DFT results

r²SCAN+rVV10 gives BaSrTi2O6(100) [I4mm] [perovskite (110)] with a LaSn3(110) [Pm-3m] overlayer a shortest distance across of 2.22 Å and an interface dipole of -0.514 eV.
r²SCAN+rVV10 predicts that Zn2SnO4(010) [Imma] [spinel (110)] with a Fe(100) [Im-3m] overlayer has a shortest distance across of 1.86 Å and an interface dipole of -0.380 eV.
r²SCAN+rVV10 predicts that AlAs(110) [F-43m] with a PdCoO2(01-12) [R-3m] overlayer has a shortest distance across of 1.81 Å and an interface dipole of 0.334 eV.
r²SCAN+rVV10 predicts that Fddd TiGe2(001) on P3221 SiO2(01-11) has a shortest distance across of 1.85 Å and an interface dipole of -0.563 eV.
r²SCAN+rVV10 predicts that Pa-3 PdSb2(100) on P212121 GeF2(011) has a shortest distance across of 3.11 Å and an interface dipole of -0.353 eV.
r²SCAN+rVV10 predicts that LuNbO4(010) [C2/c] with a Ni2B(110) [I4/mcm] overlayer has a shortest distance across of 1.88 Å and an interface dipole of 0.443 eV.
r²SCAN+rVV10 predicts that Cu3NbS4(110) [P-43m] with a MgAl2O4(110) [Fd-3m] overlayer has a shortest distance across of 1.89 Å.
r²SCAN+rVV10 gives NdN(100) [Fm-3m] with a Nb3Te4(10-10) [P6_3/m] overlayer a shortest distance across of 1.94 Å and an interface dipole of 1.03 eV.
r²SCAN+rVV10 gives ScPtSb(110) [F-43m] with a Ti2AlC(0001) [P6_3/mmc] overlayer a shortest distance across of 2.54 Å and an interface dipole of 0.842 eV.
r²SCAN+rVV10 gives GdNbO4(010) [C2/c] with a VTc(111) [Pm-3m] overlayer a shortest distance across of 1.82 Å and an interface dipole of 0.115 eV.
r²SCAN+rVV10 gives Fm-3m Ag(111) on F-43m InAs(111)A a shortest distance across of 2.84 Å and an interface dipole of 0.549 eV.
r²SCAN+rVV10 gives Y2O3(110) [Ia-3] with a TaB2(10-11) [P6/mmm] overlayer a shortest distance across of 1.46 Å and an interface dipole of 2.26 eV.
r²SCAN+rVV10 gives GaN(10-10) [P6_3mc] with a CoSi(111) [P2_13] overlayer a shortest distance across of 1.72 Å and an interface dipole of 0.173 eV.
r²SCAN+rVV10 gives CdAs2(110) [I4_122] with a Pd(111) [Fm-3m] overlayer a shortest distance across of 2.31 Å and an interface dipole of 1.48 eV.
r²SCAN+rVV10 predicts that LiF(100) [Fm-3m] with a Cu(100) [Fm-3m] overlayer has a shortest distance across of 2.66 Å and an interface dipole of 0.986 eV.
r²SCAN+rVV10 gives P6/mmm ZrB2(0001) on F-43m ZnSe(111)A, fit 3 a shortest distance across of 2.66 Å and an interface dipole of 1.29 eV.